DFT results

At the a photodiode's simulation (drift-diffusion, with HSE06's gap and AMSET on r2SCAN's bands) level, SSbSeTl in #2 shows a J_sat of 1872.3 A/cm² and a quantum efficiency at a wavelength of 580 nm of 100 %.
At the a photodiode's simulation (drift-diffusion, with HSE06's gap and carriers and r2SCAN+rVV10's spectrum) level, TiNF in Pmmn (remark: for evenly absorbed light, since the calculation absorbs none) shows a J_sat of 4426.1 A/cm².